DFT results

Task: estimate the DFT-r2SCAN result for YZr2NiCu2Al3 (Amm2).
Answer: unscreened Drude plasma energy 2.91 eV, minimum principal-axis bare plasma energy ħω_p,min 2.59 eV, lowest plasmon energy 15.16 eV, solar absorptance at zero transmittance 44 %, luminous transmittance of a 10 nm thick film 24 % and width of the hyperbolic frequency range 0.00 eV

Task: estimate the DFT-r2SCAN result for Ca3Pt8Cu (R3m).
Answer: unscreened Drude plasma energy 4.35 eV, LSPR quality factor −ε′/ε″ (λ = 633 nm) 0.42, solar absorptance at zero transmittance 36 %, luminous transmittance of a 10 nm thick film 26 %, width of the hyperbolic frequency range 0.00 eV and average interband ε₂ between 800 and 2500 nm 42

Q: What does DFT-r2SCAN give for TiNb7 (I4/mmm)?
A: The unscreened Drude plasma energy is 6.50 eV, the minimum principal-axis bare plasma energy ħω_p,min is 5.92 eV, the lowest plasmon energy is 10.51 eV, the LSPR quality factor −ε′/ε″ (λ = 633 nm) is 0.22, the solar absorptance at zero transmittance is 30 % and the luminous transmittance of a 10 nm thick film is 25 %.

Q: What does DFT-r2SCAN give for La3Mg2Zn (Cmmm)?
A: The unscreened Drude plasma energy is 3.21 eV, the minimum principal-axis bare plasma energy ħω_p,min is 3.02 eV, the lowest plasmon energy is 10.89 eV, the LSPR quality factor −ε′/ε″ (λ = 633 nm) is 0.35, the solar absorptance at zero transmittance is 38 % and the luminous transmittance of a 10 nm thick film is 24 %.

Task: estimate the DFT-r2SCAN result for Ni4In (I4/m).
Answer: unscreened Drude plasma energy 5.20 eV, lowest plasmon energy 12.17 eV, LSPR quality factor −ε′/ε″ (λ = 633 nm) 0.55, solar absorptance at zero transmittance 33 %, luminous transmittance of a 10 nm thick film 27 % and width of the hyperbolic frequency range 0.00 eV

Q: What does DFT-r2SCAN give for TiCoRuSn (F-43m)?
A: The unscreened Drude plasma energy is 2.90 eV, the lowest plasmon energy is 19.45 eV, the solar absorptance at zero transmittance is 50 %, the luminous transmittance of a 10 nm thick film is 18 % and the average interband ε₂ between 800 and 2500 nm is 16.

Q: What does DFT-r2SCAN give for SrGa2Al (Pnma)?
A: The unscreened Drude plasma energy is 3.25 eV, the minimum principal-axis bare plasma energy ħω_p,min is 1.93 eV, the lowest plasmon energy is 12.67 eV, the solar absorptance at zero transmittance is 46 %, the luminous transmittance of a 10 nm thick film is 17 % and the width of the hyperbolic frequency range is 0.19 eV.

Q: What does DFT-r2SCAN give for La3Rh3Ga8 (C2/m)?
A: The unscreened Drude plasma energy is 2.80 eV, the minimum principal-axis bare plasma energy ħω_p,min is 1.94 eV, the lowest plasmon energy is 13.75 eV, the LSPR quality factor −ε′/ε″ (λ = 633 nm) is 0.05, the solar absorptance at zero transmittance is 42 % and the luminous transmittance of a 10 nm thick film is 22 %.

Q: What does DFT-r2SCAN give for Mg3RhBi (Pm)?
A: The unscreened Drude plasma energy is 3.50 eV, the minimum principal-axis bare plasma energy ħω_p,min is 2.10 eV, the lowest plasmon energy is 13.33 eV, the LSPR quality factor −ε′/ε″ (λ = 633 nm) is 0.17, the solar absorptance at zero transmittance is 40 % and the luminous transmittance of a 10 nm thick film is 24 %.

Q: What does DFT-r2SCAN give for Ca7Ga3N2 (Cmmm)?
A: The unscreened Drude plasma energy is 3.05 eV, the minimum principal-axis bare plasma energy ħω_p,min is 2.25 eV, the lowest plasmon energy is 11.24 eV, the solar absorptance at zero transmittance is 60 %, the luminous transmittance of a 10 nm thick film is 40 % and the width of the hyperbolic frequency range is 0.04 eV.

Task: estimate the DFT-r2SCAN result for W2RuB2 (P4/mnc).
Answer: unscreened Drude plasma energy 2.46 eV, minimum principal-axis bare plasma energy ħω_p,min 2.19 eV, LSPR quality factor −ε′/ε″ (λ = 633 nm) 0.17, solar absorptance at zero transmittance 37 %, luminous transmittance of a 10 nm thick film 15 % and width of the hyperbolic frequency range 0.00 eV

Q: What does DFT-r2SCAN give for Zr4CuGa3 (Pmm2)?
A: The unscreened Drude plasma energy is 3.54 eV, the minimum principal-axis bare plasma energy ħω_p,min is 2.66 eV, the lowest plasmon energy is 15.63 eV, the LSPR quality factor −ε′/ε″ (λ = 633 nm) is 0.04, the solar absorptance at zero transmittance is 48 % and the luminous transmittance of a 10 nm thick film is 40 %.